{"compound": "lone Ga ad-atom on Au(111)", "method": "r²SCAN+rVV10", "distance to the nearest Au atom (at its lowest site) [Å]": 2.59, "height above the clean surface's outermost atom (at its lowest site) [Å]": 1.95, "Bader charge (at its lowest site) [e]": 0.54, "magnitude of its Hirshfeld spin moment (at its lowest site) [μB]": 0.00, "energy in the hcp hollow less that in the fcc hollow [eV]": 0.032}